{"formula": "Hf₂WTiO₈", "sg": "Pm", "case": "-1.6% biaxial strain in the (001) plane", "xc": "PW91", "D(E) averaged from about 0.4 eV below to about 0.4 eV above EF [states/eV per atom]": 0.342, "spin polarization ratio near the Fermi energy [%]": 19.95, "largest atomic spin magnetic moment [μ_B]": 0.238}
{"formula": "Al₂B₄N₅As", "sg": "Amm2", "xc": "optB88-vdW", "remark": "doubtful", "D(E) averaged from about 0.4 eV below to about 0.4 eV above EF [states/eV per atom]": 0.154}
{"formula": "PtNi₃Si₄", "sg": "Cmc2₁", "case": "-1.6% uniaxial strain along [010]", "xc": "WC", "D(E) averaged from about 0.4 eV below to about 0.4 eV above EF [states/eV per atom]": 0.273, "E_strain [meV per atom]": 1.657, "longitudinal stress in uniaxial tension (+) or compression (−) [GPa]": -2.732}
{"formula": "ZrNb₅CN₅", "sg": "P3m1", "case": "+2% uniaxial strain along [11-20]", "xc": "DFT (PBEsol)", "D(E) averaged from about 0.4 eV below to about 0.4 eV above EF [states/eV per atom]": 0.294, "E_strain [meV per atom]": 6.103, "longitudinal stress in uniaxial tension (+) or compression (−) [GPa]": 9.464}
{"formula": "TaMo₃S₈", "sg": "Pmm2", "case": "-1.6% uniaxial strain along [001]", "xc": "DFT (PBE)", "D(E) averaged from about 0.4 eV below to about 0.4 eV above EF [states/eV per atom]": 0.226}
{"formula": "WO₂", "sg": "Pa3̄", "xc": "DFT (r2SCAN)", "D(E) averaged from about 0.4 eV below to about 0.4 eV above EF [states/eV per atom]": 1.005}
{"formula": "SrLaNiO₄", "sg": "Cmcm", "xc": "PW91", "D(E) averaged from about 0.4 eV below to about 0.4 eV above EF [states/eV per atom]": 0.222}
{"formula": "Sb3O7F", "sg": "Cmmm", "case": "+1% biaxial strain in the (010) plane", "xc": "DFT (PBE)", "D(E) averaged from about 0.4 eV below to about 0.4 eV above EF [states/eV per atom]": 0.092, "E_strain [meV per atom]": 3.176, "⟨σ∥⟩ (tension positive) [GPa]": 4.204}
{"formula": "TaSi₃C₄", "sg": "P3m1", "case": "-0.8% uniaxial strain along [11-20]", "xc": "DFT (PBE)", "D(E) averaged from about 0.4 eV below to about 0.4 eV above EF [states/eV per atom]": 0.152}
{"formula": "CoPt", "sg": "P6₃/mmc", "case": "no spin", "xc": "DFT (PBEsol)", "D(E) averaged from about 0.4 eV below to about 0.4 eV above EF [states/eV per atom]": 2.266}
{"formula": "Cd₃S₂Te", "sg": "C2/m", "case": "+2.25% shear strain between [010] and [100]", "xc": "DFT (PBEsol)", "D(E) averaged from about 0.4 eV below to about 0.4 eV above EF [states/eV per atom]": 0.151, "E_strain [meV per atom]": 0.968, "shear stress [GPa]": 0.617}
{"formula": "VCr7N8", "sg": "P3m1", "xc": "DFT (PBEsol)", "D(E) averaged from about 0.4 eV below to about 0.4 eV above EF [states/eV per atom]": 0.641}
{"formula": "Al₃Ti₂N₃O₄", "sg": "I4̄m2", "xc": "DFT (PBE)", "remark": "doubtful", "D(E) averaged from about 0.4 eV below to about 0.4 eV above EF [states/eV per atom]": 0.328}
{"formula": "Ta2N2PI", "sg": "Pc", "xc": "r2SCAN+rVV10", "D(E) averaged from about 0.4 eV below to about 0.4 eV above EF [states/eV per atom]": 0.373}
{"formula": "NbZr₂GeO₈", "sg": "Pmm2", "xc": "DFT (PBE)", "D(E) averaged from about 0.4 eV below to about 0.4 eV above EF [states/eV per atom]": 0.203}
{"formula": "ordered Zr₀.₁₂₅Hf₀.₈₇₅Si", "sg": "Pmmm", "case": "at 8 GPa", "xc": "DFT (r2SCAN)", "D(E) averaged from about 0.4 eV below to about 0.4 eV above EF [states/eV per atom]": 0.436}